Computed values

r²SCAN with hybrid band edges run on interface between amorphous B0.7Mg0.3O1.35 and gallium nitride (remark: a learned potential made the glass) finished: valence band offset of GaN with respect to B0.7Mg0.3O1.35 = 1.69 eV